thorium dioxide (111) with a niobium(110) overlayer by r²SCAN+rVV10 → equilibrium interface separation deq 1.58 Å
Au(001) on SrHfO3(001) (orthorhombic perovskite structure) by r²SCAN+rVV10 → equilibrium interface separation deq 2.24 Å
tantalum pentoxide (111) with a platinum(001) overlayer by r²SCAN+rVV10 → equilibrium interface separation deq 1.81 Å
yttrium orthosilicate (001) with a rhenium(0001) overlayer by r²SCAN+rVV10 → equilibrium interface separation deq 1.51 Å
potassium bromide (001) with an iridium(111) overlayer by r²SCAN+rVV10 → equilibrium interface separation deq 2.82 Å
brookite-structured titanium dioxide (110) with a tantalum(110) overlayer by r²SCAN+rVV10 → equilibrium interface separation deq 1.21 Å
Si-terminated lanthanum oxyorthosilicate (010) with a rhodium(001) overlayer by r²SCAN+rVV10 → equilibrium interface separation deq 1.83 Å
Cu(111) on HfO2(001) (baddeleyite structure) by r²SCAN+rVV10 → equilibrium interface separation deq 1.75 Å
lanthanum scandate (100) with a titanium nitride (001) overlayer by r²SCAN+rVV10 → equilibrium interface separation deq 2.00 Å
aluminum fluoride (10−10) with an indium(101) overlayer by r²SCAN+rVV10 → equilibrium interface separation deq 2.85 Å
boron oxide (01−11) with a molybdenum(110) overlayer by r²SCAN+rVV10 → equilibrium interface separation deq 1.98 Å
niobium pentoxide (111) with a tin(100) overlayer by r²SCAN+rVV10 → equilibrium interface separation deq 2.29 Å